First-principles data

Crystal, System, Method, Remark, Result
a-In-Zn-O (In:Zn = 1:2) containing an O_i defect, "at a site where it rests at charge 0 as a peroxide ion, with O bonded to Zn at 1.94 Å, In at 2.29 Å, In at 2.55 Å, and O bonded to Zn at 1.99 Å, In at 2.18 Å", HSE06 (relaxed in HSE06), "a learned potential made the glass; not checked against measurements, and a related check on crystals missed; one site in one model", charge-state transition level (0/-) under the CBM 0.90 eV; charge-state transition level (-/2-) under the CBM 1.41 eV; charge-state transition level (0/2-) referenced to the VBM 1.11 eV; charge-state transition level (0/-) referenced to the VBM 1.36 eV; charge-state transition level (-/2-) referenced to the VBM 0.86 eV
oxygen vacancy in amorphous In–Ga–Zn–O (In:Ga:Zn = 1:3:6), realization no. 6 of the 154-atom cell, DD-PBE0, a learned potential made the glass; not checked against measurements, "(+2/0) charge transition level below the conduction band minimum, between the most stable site of each charge state 0.49 eV"
F_O defect in a-In-Ga-Zn-O with a cation ratio of In:Ga:Zn = 3:1:1, "3-fold O site, pre-defect distances 1.85/1.95 Å to Ga and 2.16 Å to In", HSE06 hybrid DFT, a learned potential made the glass; not checked against measurements; one site in one model, charge-state transition level (+/-) under the CBM -1.55 eV
N on O's site in amorphous InGaZnO4, "at an O site originally bonded to Ga at 1.83 Å, In at 2.11 Å, In at 2.18 Å, In at 2.27 Å", DD-PBE0, "a learned potential made the glass; not checked against measurements, and a related check on crystals missed; a single hole may be bound too weakly; one site in one model", charge-state transition level (+/0) under the CBM 1.03 eV; charge-state transition level (0/-) under the CBM 1.63 eV; charge-state transition level (+/0) referenced to the VBM 2.40 eV; charge-state transition level (0/-) referenced to the VBM 1.81 eV
a vacancy of B beside an adatom of H in free-standing monolayer h-BN, -, HSE06 hybrid DFT, the conduction band edge is a weakly bound state; such values missed their lab check, charge-state transition level (0/-) under the CBM 3.23 eV
substitutional nitrogen impurity (N_O) in an amorphous oxide of In and Ga in the atomic ratio 1:2, "at an O position whose bonds to Ga were 1.88, 1.94, 2.03 and 2.07 Å long before the defect was created", HSE06 hybrid DFT, "a learned potential made the glass; not checked against measurements, and a related check on crystals missed; a single hole may be bound too weakly; one site in one model", charge-state transition level (+/0) under the CBM 0.81 eV; charge-state transition level (0/-) under the CBM 1.29 eV; charge-state transition level (+/0) referenced to the VBM 2.25 eV; charge-state transition level (0/-) referenced to the VBM 1.77 eV
N_O defect in a-In-Ga-Zn-O with a cation ratio of In:Ga:Zn = 3:2:1, "site: O, original bond lengths: O–Ga 1.85 and 1.97 Å, O–In 2.25 and 2.63 Å", HSE06 (relaxed in HSE06), "a learned potential made the glass; not checked against measurements, and a related check on crystals missed; one site in one model; includes a lasting rearrangement of the glass", charge-state transition level (0/-) under the CBM 1.35 eV; charge-state transition level (+/-) referenced to the VBM 1.27 eV; charge-state transition level (0/-) referenced to the VBM 1.25 eV
N on O's site in amorphous In-Ga-Zn oxide (In:Ga:Zn = 2:1:2), "at an O site originally bonded to Zn at 1.97 Å, In at 2.04 Å, In at 2.09 Å", r2SCAN meta-GGA, "a learned potential made the glass; not checked against measurements, and a related check on crystals missed; a single hole may be bound too weakly; one site in one model; in a larger cell the conduction band may take its electrons", charge-state transition level (0/-) under the CBM -0.16 eV; charge-state transition level (0/-) referenced to the VBM 1.45 eV
an interstitial O2 molecule in amorphous In-Ga-Zn oxide (In:Ga:Zn = 3:1:2), "at a site beside a void where it rests at charge 0 as a triplet O2 molecule, with O bonded to no metal, and O bonded to no metal", r2SCAN meta-GGA, "a learned potential made the glass; not checked against measurements, and a related check on crystals missed; one site in one model; includes a lasting rearrangement of the glass", charge-state transition level (0/-) under the CBM 0.99 eV
amorphous indium gallium zinc oxide (In:Ga:Zn = 2:1:1 in atomic ratio) with interstitial hydrogen, realization no. 3 of the 171-atom cell, r2SCAN meta-GGA, a learned potential made the glass; not checked against measurements; the RPA puts such levels lower in energy, "(+1/-1) transition level below the conduction band minimum (most stable site for each charge state, hydride only for charge -1) -1.26 eV; (+1/-1) charge transition level below the conduction band minimum, between the most stable site of each charge state -1.10 eV"
"peroxide O-O dimer (self-trapped holes, defect charge +2) in amorphous In-Zn-O (5:1 In:Zn)", "on atoms within a few angstroms of one oxygen site at the valence band top, originally bonded to zinc at 1.87 and 1.88 Å and indium at 2.07 Å", DD-PBE0, "a learned potential made the glass; not checked against measurements, and a related check on crystals missed; one site in one model", charge-state transition level (2+/0) under the CBM 1.39 eV; charge-state transition level (2+/0) referenced to the VBM 1.15 eV
interstitial O2 molecule in a-InGaZnO of composition In:Ga:Zn = 5:1:6, "at a void-edge site hosting molecular O2 (S = 1) at q = 0, neither O coordinated to a metal", HSE06 hybrid DFT, "a learned potential made the glass; not checked against measurements, and a related check on crystals missed; one site in one model", charge-state transition level (0/2-) under the CBM 0.20 eV; charge-state transition level (0/-) under the CBM 0.68 eV; charge-state transition level (-/2-) under the CBM -0.28 eV
F_O defect in a-In-Ga-Zn-O with a cation ratio of In:Ga:Zn = 1:1:4, "3-fold O site, pre-defect distances 1.85/1.85 Å to Ga and 1.92 Å to Zn", DD-PBE0, "a learned potential made the glass; not checked against measurements; one site in one model; the ion has left its site, so it's more like an interstitial near a neutral vacancy; includes a lasting rearrangement of the glass", charge-state transition level (+/-) under the CBM -0.14 eV
F_O defect in a-In-Ga-Zn-O with a cation ratio of In:Ga:Zn = 10:1:1, "on O site, pre-defect bond distances 1.86 Å to Ga and 2.18/2.24/2.28 Å to In", HSE06 hybrid DFT, a learned potential made the glass; not checked against measurements; one site in one model; includes a lasting rearrangement of the glass; in a larger cell the conduction band may take its electrons, charge-state transition level (+/-) under the CBM -0.86 eV
peroxide O-O bond arising from self-trapping of holes (net charge +2) in amorphous In-Ga-Zn-O with [In]:[Ga]:[Zn] = 1:1:2, "on atoms within a few Å of an O site at the VBM, initial O–Zn bond lengths 1.93, 1.97, 1.98 and 2.04 Å", r2SCAN meta-GGA, "a learned potential made the glass; not checked against measurements, and a related check on crystals missed; one site in one model; the holes would rather be in the valence band", charge-state transition level (2+/0) under the CBM 1.53 eV; charge-state transition level (2+/0) referenced to the VBM -0.10 eV
N_O defect in a-In-Ga-Zn-O with a cation ratio of In:Ga:Zn = 2:1:3, "on O site, pre-defect bond distances 1.87 Å to Ga and 1.97/2.02/2.20 Å to Zn", HSE06 (relaxed in HSE06), "a learned potential made the glass; not checked against measurements, and a related check on crystals missed; one site in one model", charge-state transition level (+/0) under the CBM 0.77 eV; charge-state transition level (0/-) under the CBM 0.81 eV; charge-state transition level (+/-) referenced to the VBM 1.50 eV; charge-state transition level (+/0) referenced to the VBM 1.52 eV; charge-state transition level (0/-) referenced to the VBM 1.48 eV
"peroxide O-O dimer (self-trapped holes, defect charge +2) in amorphous In-Zn-O (2:1 In:Zn)", "on atoms within a few angstroms of one oxygen site at the valence band top, originally bonded to indium at 2.02 and 2.03 Å and zinc at 2.34 Å", HSE06 hybrid DFT, "a learned potential made the glass; not checked against measurements, and a related check on crystals missed; one site in one model; includes a lasting rearrangement of the glass", charge-state transition level (2+/0) under the CBM 1.07 eV; charge-state transition level (2+/0) referenced to the VBM 0.77 eV
a-Ga-Zn-O (Ga:Zn = 5:1) containing an O_i defect, "at a site where it rests at charge 0 as a peroxide ion, with O bonded to Ga at 1.82 Å, and O bonded to Zn at 1.92 Å, Ga at 1.92 Å", DD-PBE0, "a learned potential made the glass; not checked against measurements, and a related check on crystals missed; a single hole may be bound too weakly; one site in one model", charge-state transition level (0/-) under the CBM 2.07 eV; charge-state transition level (-/2-) under the CBM 2.46 eV; charge-state transition level (0/-) referenced to the VBM 2.74 eV; charge-state transition level (-/2-) referenced to the VBM 2.35 eV
substitutional nitrogen impurity (N_O) in an amorphous oxide of In and Ga in the atomic ratio 2:1, "on O site, pre-defect bond distances 1.90 Å to Ga and 2.14/2.20/2.43 Å to In", r2SCAN meta-GGA, "a learned potential made the glass; not checked against measurements, and a related check on crystals missed; the RPA puts such levels lower in energy; one site in one model", charge-state transition level (+/-) under the CBM 0.41 eV
substitutional fluorine impurity (F_O) in an amorphous oxide of In and Ga in the atomic ratio 3:1, "3-fold O site, pre-defect distances 1.93/1.93 Å to Ga and 2.13 Å to In", DD-PBE0, a learned potential made the glass; not checked against measurements; one site in one model, charge-state transition level (+/-) under the CBM -1.62 eV
interstitial O in amorphous Ga-Zn oxide (Ga:Zn = 1:2), "at a site where it rests at charge 0 as a peroxide ion, with O bonded to Zn at 1.97 Å, Ga at 2.21 Å, Zn at 2.24 Å, and O bonded to Zn at 1.93 Å, Zn at 2.00 Å", r2SCAN meta-GGA, "a learned potential made the glass; not checked against measurements, and a related check on crystals missed; a single hole may be bound too weakly; one site in one model", charge-state transition level (0/-) under the CBM 0.82 eV; charge-state transition level (0/-) referenced to the VBM 0.74 eV
substitutional nitrogen impurity (N_O) in an amorphous oxide of In and Ga in the atomic ratio 1:1, "O site with initial bond lengths O–Ga = 1.89, 1.92, 2.20 Å and O–In = 2.16 Å", HSE06 hybrid DFT, "a learned potential made the glass; not checked against measurements, and a related check on crystals missed; the RPA puts such levels lower in energy; one site in one model; includes a lasting rearrangement of the glass", charge-state transition level (+/-) under the CBM 0.93 eV
N_O defect in a-In-Ga-Zn-O with a cation ratio of In:Ga:Zn = 1:3:2, "3-fold O site, pre-defect distances 1.82/1.88 Å to Ga and 1.94 Å to Zn", r2SCAN meta-GGA, "a learned potential made the glass; not checked against measurements, and a related check on crystals missed; a single hole may be bound too weakly; one site in one model", charge-state transition level (+/0) under the CBM 1.17 eV; charge-state transition level (0/-) under the CBM 0.74 eV; charge-state transition level (+/0) referenced to the VBM 0.45 eV; charge-state transition level (0/-) referenced to the VBM 0.88 eV
F on O's site in amorphous In-Ga-Zn oxide (In:Ga:Zn = 4:2:3), "at an O site originally bonded to Zn at 1.94 Å, In at 2.12 Å, In at 2.24 Å, In at 2.28 Å", HISS, a learned potential made the glass; not checked against measurements; one site in one model, charge-state transition level (+/-) under the CBM -0.13 eV
interstitial O in amorphous In-Ga oxide (In:Ga = 1:5), "at a site where it rests at charge 0 as a peroxide ion, with O bonded to Ga at 1.97 Å, Ga at 2.01 Å, and O bonded to Ga at 1.95 Å, In at 2.23 Å", HISS, "a learned potential made the glass; not checked against measurements, and a related check on crystals missed; one site in one model", charge-state transition level (0/2-) under the CBM 1.47 eV; charge-state transition level (0/2-) referenced to the VBM 2.71 eV
interstitial O2 molecule in a-InGaZnO of composition In:Ga:Zn = 1:4:1, "at a void-edge site hosting molecular O2 (S = 1) at q = 0, neither O coordinated to a metal", HISS, "a learned potential made the glass; not checked against measurements, and a related check on crystals missed; one site in one model", charge-state transition level (0/2-) under the CBM 1.13 eV; charge-state transition level (0/-) under the CBM 1.41 eV; charge-state transition level (-/2-) under the CBM 0.86 eV
oxygen vacancy in amorphous In–Ga–Zn–O (In:Ga:Zn = 2:3:1), realization no. 8 of the 174-atom cell, DD-PBE0, a learned potential made the glass; not checked against measurements; corrected for the glass's own relaxation, "(+2/0) charge transition level below the conduction band minimum, between the most stable site of each charge state 0.31 eV"
substitutional fluorine impurity (F_O) in an amorphous oxide of In and Zn in the atomic ratio 1:5, "at an O site with original bond lengths of 1.90, 1.91 and 1.92 Å (Zn–O) and 2.30 Å (In–O)", r2SCAN meta-GGA, "a learned potential made the glass; not checked against measurements; one site in one model; may include the glass's own relaxation; the ion has left its site, so it's more like an interstitial near a neutral vacancy; in a larger cell the conduction band may take its electrons", charge-state transition level (+/-) under the CBM -0.68 eV
"O vacancy filled by one H in amorphous In-Ga-Zn oxide, In:Ga:Zn atomic ratio 4:1:1", average over sites, r2SCAN meta-GGA, "a learned potential made the glass; not checked against measurements; the RPA puts such levels lower in energy; leaves out sites that trap nothing, so probably too deep for the whole film; some of its traps are shallow in r2SCAN, and may ionise in a larger cell", "charge-state transition level (+/-) under the CBM -1.15 eV; (+1/-1) charge transition level below the conduction band minimum, after any downhill hop in each charge state -1.20 eV"
a-Ga-Zn-O (Ga:Zn = 1:5) containing an O_i defect, "at a site where it relaxes in charge state 0 to a peroxide ion, with O–Zn bonds of 1.93 and 2.08 Å on one O and 1.94 and 1.98 Å on the other", HISS, "a learned potential made the glass; not checked against measurements, and a related check on crystals missed; a single hole may be bound too weakly; one site in one model; includes a lasting rearrangement of the glass; a lower form of another sort isn't counted", charge-state transition level (-/2-) under the CBM 2.41 eV; charge-state transition level (-/2-) referenced to the VBM 0.98 eV
substitutional nitrogen impurity (N_O) in an amorphous oxide of In and Zn in the atomic ratio 1:1, "3-fold O site, pre-defect distances 1.87/1.95 Å to Zn and 2.03 Å to In", HISS, "a learned potential made the glass; not checked against measurements, and a related check on crystals missed; a single hole may be bound too weakly; one site in one model", charge-state transition level (+/0) under the CBM 1.16 eV; charge-state transition level (0/-) under the CBM 0.53 eV; charge-state transition level (+/0) referenced to the VBM 1.79 eV; charge-state transition level (0/-) referenced to the VBM 2.42 eV
an O vacancy in amorphous In-Zn oxide (In:Zn = 1:3), mean over samples, HISS, "a learned potential made the glass; not checked against measurements; some of its traps are shallow in r2SCAN, and may ionise in a larger cell", "(+2/0) charge transition level below the conduction band minimum, between the most stable site of each charge state -0.08 eV"